Simulation summary

| Formula | Symmetry | System | Method | Remark | Result |
|---|---|---|---|---|---|
| Rb₂LaPd₅As₂ | #63 | - | r2SCAN | - | average surface energy of the equilibrium crystal shape 0.24 J m⁻²; relative area of the most exposed facet family in the Wulff construction 76 %; flatness of the equilibrium crystal habit 6.98; equilibrium crystal shape (ECS) elongation 1.02; equilibrium morphology sphericity 0.53; nanoparticle formation energy (size 5 nm) -0.604 eV/atom |
| Ni₂₁Sn₂B₆ | #225 | - | r2SCAN | - | bulk modulus 236 GPa |
| Li₃CuS₂ | #122 | point defect Ni_Cu | the study of a defect (r²SCAN, against HSE06's band edges) | - | ΔH_f of the defect at E_F = E_VBM + E_g/2 in its most favorable growth limit 0.96 eV |
| Zr2Ir2SnTe | P-4m2 | - | r2SCAN | - | formation energy per atom -0.99 eV/atom |
| BaYHO₂ | #123 | (001) face | r2SCAN | - | ionisation energy 4.27 eV |
| WMo₂Ni₃Pd₃ | #40 | - | r2SCAN | - | shear modulus 77 GPa; Young's modulus E 210 GPa |
| Cs₄Pt₃O₃(TeO₃)₂ | #157 | - | HSE06 | - | calculated VBM–CBM gap 2.25 eV |
| Na2MgGeO4 | C2221 | (110) surface | r2SCAN | on (110), nearest to Mg and O | DFT-r2SCAN reaction barrier for H₂ dissociation from the adsorbed molecular precursor 0.68 eV; E_a(H₂(g) dissociative adsorption, r2SCAN) 0.58 eV; final-state energy for H₂ dissociation onto adjacent sites (r2SCAN) 0.48 eV; TS energy for H₂ bond scission calculated with the r2SCAN meta-GGA 0.58 eV |